Relaxed structures from a DFT study of these cases:
- an O vacancy with added Cl near the interface of orthorhombic Hf0.5Zr0.5O2(100) on amorphous Al2O3
- an O vacancy near the interface of orthorhombic Hf0.5Zr0.5O2(100) on amorphous Al2O3

They can include metastable forms and reference structures, such as a clean host or a free molecule. Learned potentials proposed many of the starting structures, and made any amorphous part.

A periodic cell (Al54ClHf25O180Zr25, charge -2, net moment 1 μB), relaxed in r2SCAN:
285
Lattice="11.3069 0 0 0.0483 11.343 0 0 0 24.4208" pbc="T T T"
O 6.189 1.607 0.08
O 7.105 3.981 0.059
O 3.61 8.187 0.103
O 7.519 8.694 0.102
O 4.486 10.767 0.086
O 1.385 3.416 0.161
O 4.681 4.491 0.204
O 8.617 6.127 0.158
O 10.074 10.081 0.368
O 8.934 2.181 0.457
O 11.122 6.459 0.496
O 1.819 11.001 0.489
Zr 6.409 11.126 0.962
Zr 1.911 1.661 1.145
Zr 4.138 6.4 1.057
Zr 8.857 4.271 1.164
Zr 11.094 8.324 1.239
Hf 1.071 5.082 1.422
Hf 9.864 0.628 1.545
Hf 5.54 3.062 1.457
Hf 7.541 7.228 1.509
Hf 3.253 9.743 1.464
O 3.788 1.84 1.773
O 8.165 10.957 1.935
O 10.654 4.031 2.041
O 1.551 8.611 2.045
O 5.928 6.164 2.213
O 9.436 7.936 2.409
O 0.411 1.149 2.483
O 2.793 5.653 2.519
O 5.089 10.231 2.461
O 7.311 3.427 2.557
O 6.062 1.234 2.677
O 3.869 8.013 2.71
O 1.629 3.413 2.771
O 8.366 5.689 2.79
O 10.567 10.294 2.832
O 0.364 6.426 3.066
O 7.089 8.555 3.088
O 2.641 10.965 3.088
O 9.386 1.78 3.186
O 4.872 3.951 3.202
Zr 4.354 0.662 3.731
Zr 8.804 9.681 3.718
Zr 11.149 2.905 3.787
Zr 2.113 7.454 3.791
Zr 6.585 5.154 3.884
Hf 7.554 1.868 4.079
Hf 3.073 4.105 4.118
Hf 9.878 6.397 4.086
Hf 5.327 8.681 4.093
Hf 0.803 10.918 4.094
O 3.166 2.04 4.594
O 9.999 4.358 4.629
O 0.921 8.877 4.606
O 7.697 11.139 4.578
O 5.434 6.642 4.678
O 0.135 1.297 5.115
O 2.404 5.848 5.114
O 9.205 8.123 5.08
O 4.683 10.417 5.106
O 6.936 3.558 5.179
O 5.792 1.338 5.335
O 3.541 8.159 5.343
O 1.314 3.563 5.389
O 8.099 5.86 5.381
O 10.361 10.395 5.389
O 8.833 2.039 5.8
O 4.346 4.317 5.815
O 11.13 6.584 5.785
O 6.611 8.866 5.786
O 2.088 11.099 5.798
Zr 1.96 1.798 6.42
Zr 8.755 4.112 6.421
Zr 4.219 6.412 6.418
Zr 10.986 8.663 6.402
Zr 6.505 10.94 6.403
Hf 9.974 0.625 6.722
Hf 5.487 2.905 6.747
Hf 0.967 5.153 6.718
Hf 7.731 7.456 6.746
Hf 3.268 9.721 6.754
O 6.079 6.253 7.229
O 1.524 8.608 7.241
O 8.331 10.797 7.228
O 3.796 1.746 7.264
O 10.596 3.996 7.261
O 0.46 1.123 7.721
O 7.264 3.461 7.749
O 2.741 5.667 7.695
O 9.518 7.96 7.75
O 5.049 10.249 7.776
O 3.913 7.982 7.948
O 6.2 1.192 7.973
O 1.628 3.406 8.042
O 8.451 5.695 8.001
O 10.629 10.231 7.991
O 9.418 1.836 8.422
O 0.35 6.267 8.411
O 4.909 4.008 8.482
O 7.13 8.503 8.476
O 2.665 10.813 8.47
Zr 11.14 2.873 9.048
Zr 6.622 5.208 9.034
Zr 2.093 7.377 8.95
Zr 4.446 0.564 9.05
Zr 8.816 9.678 9.088
Hf 0.811 10.802 9.285
Hf 7.633 1.956 9.353
Hf 3.125 3.993 9.409
Hf 9.895 6.401 9.368
Hf 5.316 8.607 9.552
O 5.347 6.581 9.845
O 0.793 8.797 9.819
O 7.817 11.28 9.795
O 3.195 1.954 9.926
O 10.063 4.37 9.965
O 2.38 5.687 10.243
O 0.156 1.188 10.296
O 7.072 3.662 10.333
O 9.34 8.104 10.421
O 3.174 8.064 10.539
O 5.774 1.496 10.643
O 8.076 5.927 10.582
O 4.67 10.417 10.563
O 10.284 10.443 10.646
O 1.309 3.442 10.712
O 6.943 9.017 10.997
O 8.87 2.027 11.165
O 4.382 4.273 11.205
O 11.14 6.598 11.185
O 2.034 10.854 11.168
Zr 1.887 1.504 11.492
Zr 6.686 11.053 11.513
Zr 4.121 6.434 11.593
Zr 11.08 8.764 11.63
Zr 8.668 4.18 11.671
Hf 0.879 5.066 11.853
Hf 7.893 7.434 11.989
Hf 3.37 9.454 12.022
Hf 10.034 0.607 12.166
Hf 5.33 2.792 12.206
O 6.027 6.752 12.425
O 10.518 4.111 12.615
O 3.427 1.955 12.733
O 2.388 5.928 12.759
O 1.501 8.491 12.838
O 8.513 10.693 12.75
O 0.408 1.633 12.944
O 7.09 3.499 12.973
O 9.682 8.117 13.127
O 11.176 10.365 13.114
O 6.191 1.049 13.206
O 8.482 5.722 13.153
Cl 5.524 9.822 13.318
O 3.876 7.677 13.457
O 9.41 2.002 13.894
Al 10.972 2.98 13.924
O 1.382 3.868 13.936
Al 5.676 7.545 14.03
O 7.452 8.101 14.014
O 2.952 10.359 13.951
Al 2.137 7.145 14.065
Al 8.671 9.49 14.102
Al 2.872 2.85 14.159
O 4.405 3.73 14.165
Al 1.248 9.891 14.176
Al 7.857 2.687 14.326
O 0.33 6.384 14.523
Al 7.745 5.689 14.747
Al 10.15 7.315 14.712
Al 6.349 0.319 14.819
O 5.963 5.94 14.874
Al 4.469 5.07 15.241
Al 4.104 9.857 15.233
O 1.686 8.412 15.331
O 7.748 10.534 15.278
O 8.089 4.082 15.434
Al 0.969 4.945 15.41
O 2.783 5.78 15.406
O 10.036 9.015 15.414
O 6.964 1.787 15.516
O 2.347 2.049 15.535
O 10.811 3.853 15.595
O 5.179 8.387 15.586
O 0.803 10.935 15.652
O 8.963 6.533 15.79
O 5.04 11.274 15.867
Al 1.65 0.887 16.522
Al 11.007 9.942 16.579
Al 9.375 3.955 16.659
O 3.191 9.941 16.728
O 4.446 4.824 17
Al 2.18 8.598 17.022
Al 8.192 10.282 16.963
Al 6.113 8.116 17.073
Al 7.331 1.968 17.193
O 1.169 5.207 17.246
O 9.079 2.297 17.301
O 7.857 8.599 17.345
O 9.803 10.877 17.434
Al 2.928 5.636 17.477
O 6.646 6.429 17.474
Al 4.344 11.052 17.565
Al 8.568 6.846 17.666
O 7.291 0.277 17.768
O 0.453 1.357 17.762
O 3.104 7.354 17.807
O 0.679 9.144 17.832
O 2.809 0.723 17.877
Al 5.95 4.821 17.935
O 6.452 3.18 17.956
O 8.985 5.04 18.01
O 5.375 9.437 17.966
Al 10.092 1.161 18.235
O 10.321 7.121 18.295
Al 0.223 5.836 18.611
O 5.065 0.322 19.052
Al 1.635 1.101 19.181
O 3.108 5.339 19.318
Al 11.329 8.317 19.324
Al 6.896 0.11 19.481
O 1.215 6.995 19.5
Al 5.005 9.217 19.644
O 5.851 4.927 19.699
O 7.982 6.801 19.734
O 10.201 2.113 19.782
O 1.67 2.851 19.755
O 10.855 4.736 19.803
Al 3.06 7.227 19.772
O 4.999 7.476 19.875
O 3.223 9.202 19.853
O 8.79 0.178 19.99
Al 9.042 5.135 19.964
O 0.526 11.185 19.979
O 9.814 8.905 20.143
O 8.122 3.699 20.326
Al 3.051 3.881 20.259
Al 6.311 6.45 20.348
O 6.82 1.619 20.398
O 4.444 2.834 20.36
Al 0.078 3.201 20.425
O 6.421 10.026 20.379
O 2.745 0.548 20.52
Al 4.421 1.087 20.484
Al 6.28 3.367 20.491
Al 8.605 1.978 20.64
Al 2.046 10.24 20.749
Al 10.248 10.591 20.661
O 0.814 8.938 20.974
Al 8.9 7.695 21.155
O 9.315 5.99 21.578
O 3.039 7.172 21.802
O 2.51 4.304 21.943
O 4.981 0.299 21.987
O 7.737 8.707 22.041
O 0.214 2.761 22.129
O 6.414 6.257 22.084
Al 6.308 10.316 22.127
O 6.248 3.517 22.298
O 8.751 2.059 22.398
O 0.464 6.356 22.433
Al 0.268 8.114 22.418
O 2.773 10.097 22.416
O 10.294 10.583 22.408
O 5.289 8.897 22.546
Al 2.123 5.909 22.649
Al 3.587 8.557 22.803
Al 1.788 2.992 22.923
O 9.864 7.995 22.894
Al 3.616 0.138 23.128
Al 6.586 7.786 23.115
Al 10.053 6.003 23.303
O 2.729 1.614 23.376
Al 7.326 2.495 23.428
Al 10.181 2.476 23.424
Al 6.045 4.981 23.409
Al 8.838 9.591 23.414
O 7.437 10.887 23.379
O 10.025 4.228 23.77
O 0.813 8.944 23.83
Al 0.244 10.686 23.823
O 11.131 1.108 24.236
O 5.91 6.697 24.331
O 2.408 5.848 24.374

A periodic cell (Al54ClHf25O180Zr25, charge +1), relaxed in r2SCAN:
285
Lattice="11.3069 0 0 0.0483 11.343 0 0 0 24.4208" pbc="T T T"
O 6.218 1.588 0.092
O 7.113 3.971 0.063
O 3.629 8.189 0.101
O 7.492 8.732 0.127
O 4.496 10.774 0.095
O 1.404 3.422 0.165
O 4.693 4.483 0.212
O 8.623 6.14 0.153
O 10.079 10.104 0.367
O 8.958 2.182 0.457
O 11.131 6.465 0.511
O 1.819 10.999 0.518
Zr 6.434 11.082 0.927
Zr 4.144 6.389 1.039
Zr 1.917 1.659 1.135
Zr 8.869 4.274 1.138
Zr 11.096 8.343 1.213
Hf 5.547 3.039 1.445
Hf 1.076 5.078 1.404
Hf 9.872 0.632 1.531
Hf 7.538 7.227 1.494
Hf 3.252 9.734 1.45
O 3.793 1.821 1.802
O 8.177 10.954 1.96
O 10.654 4.032 2.058
O 1.548 8.594 2.05
O 5.923 6.175 2.227
O 9.442 7.928 2.404
O 0.411 1.142 2.488
O 2.798 5.639 2.515
O 5.09 10.209 2.467
O 7.312 3.412 2.56
O 6.07 1.212 2.688
O 3.864 7.997 2.719
O 1.634 3.395 2.772
O 8.367 5.677 2.783
O 10.587 10.269 2.824
O 0.374 6.394 3.096
O 7.096 8.542 3.106
O 2.645 10.94 3.11
O 9.389 1.763 3.202
O 4.878 3.934 3.211
Zr 4.353 0.644 3.701
Zr 8.81 9.668 3.687
Zr 11.146 2.897 3.767
Zr 2.113 7.426 3.77
Zr 6.588 5.13 3.851
Hf 7.551 1.848 4.055
Hf 3.07 4.086 4.096
Hf 9.877 6.375 4.055
Hf 5.323 8.657 4.071
Hf 0.803 10.902 4.069
O 3.165 2.019 4.614
O 0.933 8.861 4.624
O 7.702 11.117 4.608
O 9.992 4.34 4.651
O 5.441 6.615 4.698
O 0.141 1.277 5.12
O 2.408 5.822 5.12
O 9.207 8.096 5.076
O 4.681 10.392 5.116
O 6.931 3.535 5.188
O 5.79 1.311 5.352
O 1.298 3.55 5.392
O 8.086 5.835 5.376
O 3.545 8.127 5.364
O 10.344 10.376 5.385
O 8.834 2.026 5.814
O 4.333 4.286 5.842
O 11.12 6.564 5.798
O 6.608 8.849 5.803
O 2.075 11.075 5.821
Zr 1.955 1.783 6.381
Zr 8.742 4.087 6.395
Zr 4.219 6.367 6.394
Zr 11 8.631 6.356
Zr 6.499 10.909 6.365
Hf 9.977 0.616 6.682
Hf 5.493 2.877 6.728
Hf 0.958 5.143 6.702
Hf 7.737 7.418 6.694
Hf 3.258 9.695 6.72
O 3.788 1.71 7.284
O 10.576 3.986 7.298
O 6.07 6.248 7.259
O 1.533 8.564 7.266
O 8.32 10.812 7.268
O 0.447 1.105 7.727
O 2.723 5.651 7.707
O 9.507 7.944 7.744
O 7.26 3.407 7.771
O 5.047 10.194 7.795
O 6.153 1.149 8.011
O 1.619 3.375 8.03
O 8.437 5.659 7.995
O 3.899 7.949 7.992
O 10.657 10.184 7.967
O 0.356 6.279 8.437
O 9.402 1.772 8.464
O 4.905 3.968 8.504
O 7.147 8.504 8.464
O 2.676 10.801 8.474
Zr 4.391 0.569 9.022
Zr 11.115 2.854 9.023
Zr 6.615 5.166 9.03
Zr 2.095 7.381 8.965
Zr 8.864 9.7 9.008
Hf 0.801 10.832 9.25
Hf 3.095 3.985 9.345
Hf 9.849 6.405 9.325
Hf 7.601 1.899 9.368
Hf 5.369 8.585 9.403
O 3.195 1.947 9.919
O 5.373 6.547 9.86
O 0.908 8.814 9.895
O 7.721 11.184 9.885
O 10.137 4.379 10.044
O 2.412 5.709 10.231
O 0.161 1.187 10.311
O 7.042 3.601 10.374
O 9.228 8.12 10.394
O 4.708 10.338 10.523
O 8.082 5.862 10.571
O 3.473 8.027 10.624
O 10.259 10.447 10.564
O 5.759 1.38 10.681
O 1.325 3.437 10.684
O 11.077 6.655 11.112
O 6.726 8.908 11.062
O 2.026 10.899 11.093
O 8.861 1.992 11.164
O 4.339 4.201 11.26
Zr 1.874 1.559 11.508
Zr 4.063 6.241 11.65
Zr 10.954 8.759 11.59
Zr 6.639 10.944 11.576
Zr 8.667 4.145 11.687
Hf 0.752 5.088 11.715
Hf 7.801 7.375 11.988
Hf 3.138 9.49 11.979
Hf 10.024 0.626 12.167
Hf 5.364 2.728 12.232
O 5.892 6.716 12.389
O 3.455 1.876 12.744
O 10.587 4.112 12.701
O 1.431 8.469 12.735
O 8.426 10.637 12.706
O 2.256 5.763 12.766
O 0.417 1.625 12.935
O 7.121 3.393 12.992
O 8.387 5.661 13.136
O 9.623 8.034 13.108
O 11.047 10.322 13.055
O 6.168 0.945 13.205
O 3.785 7.568 13.362
Cl 5.225 9.852 13.437
O 2.616 10.541 13.695
O 9.457 1.964 13.877
O 7.33 8.132 13.889
Al 11.012 2.949 14.023
Al 2.119 7.064 14.077
Al 5.574 7.493 14.086
Al 8.62 9.416 14.088
Al 1.052 9.832 14.168
Al 2.944 2.644 14.276
O 4.416 3.587 14.279
Al 7.941 2.686 14.371
O 1.461 3.578 14.352
O 0.323 6.329 14.543
Al 10.138 7.255 14.718
Al 6.425 0.284 14.848
Al 7.713 5.627 14.782
O 5.95 5.797 14.771
Al 3.582 11.085 15.029
O 1.658 8.425 15.236
O 2.659 1.298 15.338
Al 4.455 5.021 15.269
O 7.74 10.453 15.281
O 2.781 5.783 15.384
O 10.032 8.96 15.357
O 7.087 1.73 15.504
O 8.119 4.052 15.476
Al 0.961 4.921 15.5
O 5.151 8.114 15.644
O 0.643 10.898 15.61
O 10.766 3.859 15.66
O 8.895 6.551 15.759
O 5.02 0.144 15.884
O 3.039 10.249 16.513
Al 1.654 0.605 16.642
Al 10.938 9.864 16.594
Al 9.369 3.915 16.752
Al 2.283 8.698 16.874
O 4.409 4.819 17.024
Al 8.144 10.236 16.997
Al 6.036 8.057 17.09
Al 7.342 1.941 17.204
O 1.195 5.225 17.283
O 9.083 2.254 17.375
O 7.788 8.575 17.389
Al 2.94 5.719 17.501
O 6.658 6.372 17.483
O 9.762 10.806 17.452
Al 4.38 11.066 17.572
Al 8.539 6.85 17.689
O 7.24 0.247 17.756
O 0.457 1.279 17.761
O 3.104 7.452 17.768
O 0.759 9.177 17.779
O 6.44 3.167 17.91
Al 5.929 4.801 17.947
O 5.259 9.46 17.898
O 2.854 0.789 17.969
O 9.025 5.064 18.037
O 10.332 7.186 18.238
Al 10.085 1.085 18.325
Al 0.213 5.889 18.612
O 5.069 0.272 19.11
Al 1.639 1.167 19.233
O 3.141 5.42 19.327
Al 0.056 8.368 19.287
Al 6.924 0.128 19.488
O 1.224 7.04 19.49
Al 5.021 9.291 19.621
O 1.692 2.924 19.736
O 5.853 4.927 19.707
O 7.995 6.813 19.736
O 10.26 2.176 19.795
O 10.868 4.808 19.834
Al 3.067 7.299 19.769
O 5.028 7.534 19.827
O 8.882 0.234 19.898
O 3.24 9.258 19.866
Al 9.052 5.165 19.99
O 0.536 11.216 19.979
O 9.834 8.921 20.139
Al 3.093 3.937 20.246
O 4.465 2.848 20.349
O 8.131 3.73 20.332
Al 6.306 6.469 20.33
O 6.875 1.634 20.386
Al 0.114 3.277 20.442
O 6.498 10.014 20.354
Al 4.412 1.105 20.496
Al 6.298 3.374 20.507
O 2.728 0.61 20.593
Al 8.655 2.03 20.629
Al 10.283 10.595 20.668
Al 2.058 10.28 20.769
O 0.821 8.983 20.973
Al 8.909 7.715 21.148
O 9.309 6.017 21.601
O 3.046 7.208 21.792
O 2.552 4.329 21.941
O 5.014 0.299 21.976
O 0.259 2.796 22.138
O 6.392 6.265 22.073
O 7.752 8.713 22.062
Al 6.341 10.31 22.105
O 6.262 3.504 22.307
O 8.784 2.073 22.393
O 0.475 6.375 22.435
Al 0.282 8.133 22.406
O 2.783 10.121 22.436
O 10.293 10.603 22.411
O 5.302 8.913 22.539
Al 2.138 5.933 22.634
Al 3.6 8.579 22.799
Al 1.838 3.013 22.924
O 9.883 8.018 22.917
Al 3.652 0.156 23.122
Al 6.582 7.788 23.109
Al 10.067 6.025 23.301
O 2.766 1.629 23.411
Al 7.348 2.481 23.424
Al 10.219 2.491 23.412
Al 6.057 4.975 23.399
Al 8.852 9.601 23.409
O 7.457 10.9 23.368
O 10.046 4.243 23.778
O 0.826 8.96 23.827
Al 0.258 10.701 23.816
O 11.159 1.121 24.236
O 5.932 6.69 24.337
O 2.417 5.854 24.366

A periodic cell (Al54ClHf25O180Zr25, charge +1), relaxed in r2SCAN:
285
Lattice="11.3069 0 0 0.0483 11.343 0 0 0 24.4208" pbc="T T T"
O 6.205 1.583 0.089
O 7.112 3.958 0.051
O 3.618 8.177 0.106
O 7.496 8.713 0.122
O 4.495 10.759 0.094
O 1.394 3.404 0.173
O 4.692 4.477 0.218
O 8.619 6.123 0.155
O 10.077 10.082 0.374
O 8.974 2.171 0.481
O 11.128 6.451 0.513
O 1.824 10.983 0.512
Zr 6.432 11.084 0.935
Zr 4.144 6.382 1.046
Zr 1.921 1.643 1.139
Zr 8.868 4.256 1.143
Zr 11.103 8.325 1.224
Hf 5.549 3.036 1.45
Hf 1.078 5.069 1.412
Hf 9.879 0.618 1.538
Hf 7.544 7.217 1.496
Hf 3.259 9.727 1.459
O 3.797 1.815 1.8
O 8.179 10.946 1.96
O 10.657 4.035 2.064
O 1.556 8.593 2.057
O 5.93 6.164 2.223
O 9.446 7.92 2.409
O 0.42 1.134 2.491
O 2.802 5.637 2.523
O 5.097 10.21 2.471
O 7.318 3.409 2.556
O 6.077 1.212 2.691
O 3.874 7.997 2.727
O 1.64 3.394 2.78
O 8.374 5.673 2.789
O 10.591 10.265 2.841
O 0.383 6.405 3.094
O 7.103 8.539 3.104
O 2.654 10.943 3.114
O 9.402 1.761 3.207
O 4.885 3.932 3.213
Zr 4.363 0.645 3.711
Zr 8.813 9.663 3.693
Zr 11.154 2.896 3.772
Zr 2.126 7.43 3.778
Zr 6.594 5.132 3.856
Hf 7.565 1.85 4.057
Hf 3.08 4.091 4.102
Hf 9.888 6.378 4.056
Hf 5.335 8.665 4.08
Hf 0.814 10.903 4.082
O 3.181 2.025 4.62
O 10.011 4.346 4.65
O 0.959 8.866 4.636
O 7.723 11.123 4.609
O 5.451 6.623 4.691
O 0.16 1.283 5.126
O 2.425 5.831 5.125
O 9.228 8.102 5.081
O 4.699 10.4 5.123
O 6.951 3.538 5.182
O 5.81 1.316 5.355
O 1.318 3.56 5.402
O 8.103 5.841 5.376
O 3.566 8.138 5.382
O 10.379 10.377 5.409
O 8.857 2.032 5.815
O 4.357 4.303 5.834
O 11.142 6.572 5.802
O 6.633 8.858 5.798
O 2.097 11.084 5.836
Zr 1.97 1.794 6.393
Zr 8.767 4.098 6.396
Zr 4.246 6.38 6.401
Zr 11.031 8.635 6.376
Zr 6.528 10.914 6.372
Hf 9.997 0.623 6.694
Hf 5.511 2.891 6.723
Hf 0.989 5.16 6.708
Hf 7.778 7.432 6.693
Hf 3.278 9.708 6.739
O 6.098 6.271 7.246
O 3.806 1.728 7.288
O 10.604 4.013 7.293
O 1.557 8.579 7.291
O 8.354 10.806 7.264
O 0.471 1.115 7.736
O 2.755 5.668 7.71
O 7.277 3.432 7.752
O 9.544 7.952 7.75
O 5.07 10.217 7.8
O 6.178 1.169 8.006
O 1.641 3.398 8.043
O 8.47 5.682 7.994
O 3.928 7.972 8.018
O 10.685 10.194 8.006
O 7.183 8.518 8.445
O 9.431 1.804 8.452
O 4.925 4 8.489
O 0.401 6.295 8.459
O 2.7 10.819 8.512
Zr 4.414 0.604 9.03
Zr 11.13 2.889 9.022
Zr 6.641 5.202 9.017
Zr 2.142 7.394 9.002
Zr 8.892 9.681 9.029
Hf 7.629 1.936 9.343
Hf 3.125 4.036 9.345
Hf 0.821 10.851 9.276
Hf 9.903 6.38 9.35
Hf 5.412 8.622 9.411
O 7.787 11.223 9.834
O 3.21 1.989 9.932
O 5.413 6.583 9.855
O 0.992 8.839 9.95
O 10.072 4.354 10.009
O 2.499 5.757 10.238
O 0.181 1.218 10.31
O 7.063 3.632 10.336
O 9.335 8.109 10.402
O 4.785 10.383 10.511
O 8.09 5.909 10.571
O 10.319 10.439 10.61
O 5.789 1.423 10.661
O 1.319 3.518 10.712
O 3.559 8.085 10.689
O 6.864 8.96 11
O 8.829 1.954 11.187
O 4.378 4.231 11.241
O 11.136 6.606 11.189
O 2.07 10.963 11.184
Zr 1.874 1.638 11.506
Zr 6.735 11.021 11.525
Zr 11.042 8.753 11.636
Zr 8.628 4.163 11.674
Zr 4.117 6.274 11.658
Hf 0.781 5.049 11.922
Hf 7.881 7.414 11.979
Hf 3.19 9.565 12.013
Hf 10.047 0.612 12.176
Hf 5.333 2.739 12.244
O 5.955 6.78 12.379
O 10.458 4.075 12.675
O 2.354 5.898 12.735
O 8.487 10.637 12.706
O 3.426 1.91 12.766
O 1.528 8.502 12.784
O 0.409 1.623 12.944
O 7.095 3.413 12.99
O 8.377 5.693 13.124
O 9.669 8.072 13.125
O 11.166 10.334 13.101
O 6.182 0.952 13.187
Cl 5.415 9.78 13.236
O 3.874 7.577 13.489
O 9.431 1.92 13.911
O 1.371 3.844 13.908
O 7.404 8.12 13.947
O 2.915 10.32 13.949
Al 10.971 2.941 13.977
Al 5.655 7.515 14.043
Al 2.159 7.095 14.085
Al 8.65 9.458 14.109
Al 2.867 2.833 14.19
O 4.407 3.707 14.155
Al 1.199 9.87 14.234
Al 7.906 2.663 14.359
O 0.328 6.342 14.475
Al 10.174 7.31 14.733
Al 6.337 0.311 14.847
Al 7.749 5.654 14.774
O 5.966 5.905 14.849
Al 4.09 9.828 15.246
Al 4.465 5.05 15.251
O 1.657 8.38 15.313
O 7.723 10.512 15.257
O 8.145 4.057 15.434
Al 0.973 4.92 15.425
O 2.767 5.739 15.372
O 10.048 9.016 15.384
O 6.951 1.786 15.506
O 2.279 2.052 15.546
O 10.829 3.811 15.619
O 5.188 8.383 15.576
O 0.773 10.93 15.656
O 8.953 6.545 15.764
O 5.006 11.259 15.841
Al 1.601 0.887 16.553
Al 10.974 9.946 16.601
Al 9.397 3.908 16.708
O 3.16 9.925 16.715
O 4.426 4.815 17
Al 2.156 8.578 17.027
Al 8.151 10.269 16.965
Al 6.091 8.098 17.088
Al 7.316 1.96 17.198
O 1.162 5.214 17.243
O 9.062 2.261 17.332
O 7.835 8.583 17.329
O 9.756 10.857 17.425
Al 2.919 5.621 17.518
O 6.638 6.408 17.454
Al 4.31 11.039 17.572
O 7.237 0.264 17.741
Al 8.557 6.84 17.684
O 0.403 1.32 17.791
O 3.108 7.344 17.787
O 0.664 9.144 17.826
O 2.781 0.713 17.879
O 6.436 3.18 17.936
Al 5.931 4.816 17.944
O 9 5.037 18.007
O 5.351 9.435 17.953
Al 10.043 1.109 18.321
O 10.312 7.132 18.283
Al 0.21 5.846 18.611
O 5.041 0.3 19.061
Al 1.61 1.101 19.198
O 3.104 5.342 19.333
Al 11.319 8.322 19.328
Al 6.88 0.115 19.466
O 1.216 7.007 19.482
Al 5.005 9.228 19.643
O 5.833 4.923 19.701
O 7.976 6.794 19.724
O 10.206 2.151 19.81
O 1.669 2.857 19.75
O 10.855 4.758 19.818
Al 3.06 7.235 19.783
O 8.836 0.21 19.901
O 5.002 7.482 19.861
O 3.22 9.203 19.853
Al 9.041 5.136 19.977
O 0.512 11.177 19.986
O 9.801 8.905 20.146
O 8.103 3.713 20.331
Al 3.054 3.875 20.265
Al 6.302 6.445 20.349
O 6.835 1.615 20.388
O 4.444 2.822 20.351
Al 0.09 3.226 20.442
O 6.445 10.022 20.365
O 2.725 0.55 20.533
Al 4.399 1.078 20.487
Al 6.267 3.361 20.488
Al 8.61 2.005 20.641
Al 10.245 10.585 20.665
Al 2.039 10.236 20.756
O 0.805 8.935 20.977
Al 8.892 7.694 21.156
O 9.304 5.994 21.586
O 3.034 7.17 21.8
O 4.986 0.29 21.98
O 2.52 4.295 21.95
O 0.226 2.763 22.142
O 6.406 6.252 22.085
O 7.735 8.704 22.054
Al 6.315 10.306 22.114
O 6.227 3.505 22.295
O 8.747 2.056 22.406
O 0.462 6.347 22.44
Al 0.268 8.104 22.418
O 2.769 10.094 22.424
O 10.273 10.582 22.411
O 5.285 8.895 22.539
Al 2.124 5.901 22.645
Al 3.584 8.553 22.802
Al 1.801 2.982 22.93
O 9.865 7.993 22.91
Al 3.628 0.129 23.128
Al 6.575 7.782 23.114
Al 10.055 6 23.3
O 2.742 1.604 23.4
Al 7.299 2.481 23.399
Al 10.191 2.467 23.423
Al 6.049 4.971 23.404
Al 8.842 9.588 23.41
O 7.439 10.885 23.374
O 10.034 4.223 23.776
O 0.816 8.94 23.829
Al 0.248 10.681 23.815
O 11.151 1.097 24.234
O 5.922 6.685 24.338
O 2.415 5.838 24.373
